Ga₂AlB₂As₅ (Cm) was studied in MACE-MPA-0 (machine-learned potential), where its cell volume per atom equals 19.4 Å^3/atom.
Within DFT-r2SCAN, V₇Rh (Im-3m) is found to have a cell volume per atom of 13.2 Å^3/atom.